DFT results

compound  symmetry  system  method  remark  result  measured
orthorhombic In2Al2As3Sb  Fmm2  -  SCAN+rVV10  -  ΔEf -0.35 eV atom⁻¹  -
Ti3HfCN3  P4/mmm  +1.5% uniaxial strain along [110]  HSE  -  D(E) averaged from about 0.2 eV below to about 0.2 eV above EF 0.294 states/eV per atom; strain energy Es 3.564 meV per atom; tension-positive uniaxial stress 7.478 GPa  -
monoclinic AuAgS4  P2/c  (001)-plane biaxial strain: +3%, cell clamped out of plane  HSE  -  calculated bandgap energy 1.24 eV  -
rhombohedral MoCo3Si4  R3  -  PET-OMat-S (machine-learned potential)  -  ΔEf -0.43 eV atom⁻¹  -
Cu3IrIn8  Pm-3m  -  r²SCAN  -  unit-cell edge length a 6.315 angstrom; mass density 8.582 g cm⁻³; average distance from each atom to its closest neighbor 2.734 angstrom; shortest Cu–neighbor distance in the first coordination shell 2.734 angstrom; longest Cu–X distance (X = first-shell neighbor) 2.734 angstrom  -
monoclinic Ag2HgSiS3Se  Cm  -  HSE  -  calculated minimum direct band gap 1.521 eV; hole conductivity effective mass (directional harmonic mean) 0.923 m_0  -
cubic ZrIrCuAl  F-43m  -  r²SCAN  -  V/N 15.5 Å^3/atom  -
rhombohedral CsRb3Gd4O8  R-3m  -  HSE  -  calculated bandgap energy 4.25 eV  -
rhombohedral Ca4CoSe5  R-3m  -  MACE-MPA-0 (machine-learned potential)  -  elastic constant C44 38.73 GPa; ν (Hill average) 0.220; longitudinal wave velocity of the polycrystalline aggregate 4.635 km/s; transverse acoustic velocity vT in polycrystalline form 2.776 km/s; elastic-constant Debye temperature TD 315.8 K  -
tetragonal Pb3Ge2Sn  I-4m2  -  GGA-PBEsol  -  D(E) averaged from about 0.2 eV below to about 0.2 eV above EF 0.261 states/eV per atom  -
tetragonal Ti2MoNi  P4/mmm  -  GGA-PBEsol  -  lowest ω_opt(Γ) (< 0 if imaginary) 113.9 cm^-1  -
rhombohedral AlInS2  R3m  -  HSE  -  mass density 4.259 g cm⁻³; average distance from each atom to its closest neighbor 2.605 angstrom; unit-cell edge length a 3.527 angstrom; unit cell dimension c 22.36 angstrom; mean Al-site bond distance (CN = 6) 2.423 angstrom  -
rhombohedral CdHg3S4  R3m  -1.2% [11-20] uniaxial strain  r²SCAN  -  V/N 25.9 Å^3/atom  -
monoclinic Sr2UCu2S5  C2/m  +3% [001] uniaxial strain  MVS  -  net magnetization 0.20 Bohr magnetons per atom  -
MnCo2Fe9  P4/mmm  -  r²SCAN  doubtful: it relaxed to a cell whose proportions differ from the given one's by over 8%  elastic constant C44 48.77 GPa; largest single-site spin moment (m_max) 3.441 μB  -
CoNi3Cu4  Cmm2  -  GGA-PBEsol  -  lowest ω_opt(Γ) (< 0 if imaginary) 131.6 cm^-1  -
orthorhombic CsTlCu2Br4  I222  -  SOGGA  -  V/N 32.7 Å^3/atom  -
triclinic C30H15IN9  P1  -  vdW-DF2  -  largest single-site spin moment (m_max) 0.073 μB  -
TaRuCu3Pt  Cm  Cm order with 42% unlike pairs  PET-MAD-S 1.6 (machine-learned potential)  -  V/N 13.4 Å^3/atom  -
Fe3Ge  Pm-3m  -1% uniaxial strain along [001]  SCAN+rVV10  -  net magnetization 1.92 Bohr magnetons per atom  unstrained Fe3Ge (cubic, Pm-3m): saturation moment per atom 1.65 μB
tetragonal HgFeC4N4S4  I-4  -  WC  doubtful: it includes the strain energy of another functional's geometry  ΔEf 0.24 eV atom⁻¹  -
Ni3In2Se2 shandite  -  -  PET-OMAD-S (machine-learned potential)  -  V/N 16.6 Å^3/atom  -
TlInMnSnI6  R3  -  GGA-PBEsol  -  hole conductivity effective mass (directional harmonic mean) 0.440 m_0; largest single-site spin moment (m_max) 4.157 μB  -
monoclinic Ca3MgMo4O16  C2  sheared by +1.5% between the [001] and [010] axes  r²SCAN  doubtful: a label or description may not fit the structure that was computed  longest Mo–X distance (X = first-shell neighbor) 2.209 angstrom  -
orthorhombic MoTeSe  Pmn2_1  -  PET-OMat-S (machine-learned potential)  -  lowest ω_opt(Γ) (< 0 if imaginary) 91.72 cm^-1  -
monoclinic C25H23NO  C2  -  PBEsol+D3(BJ)  doubtful: it includes the strain energy of another functional's geometry  ΔEf -0.05 eV atom⁻¹  -
SrPdSb  P63/mmc  -  GGA-PBEsol  -  V/N 26.5 Å^3/atom  -
SrCu2O3  Pmmn  -  MACE-MPA-0 (machine-learned potential)  -  V/N 13.7 Å^3/atom  -
tetragonal Zn2PbSe4  I-42m  -  r²SCAN  -  V/N 26.2 Å^3/atom  -
orthorhombic Mn2ReAl5  Amm2  -  r²SCAN  -  calculated bandgap energy 0.00 eV  -
monoclinic K2AgAuS2  C2/m  -  DFT-LDA  -  effective mass of electrons 0.39 m_0  -
trigonal Nb10Pb7  P-31m  (0001) plane strained biaxially by -2.4%  PET-MAD-S 1.6 (machine-learned potential)  -  strain energy Es 16.12 meV per atom; average in-plane stress (tensile positive) -5.044 GPa  -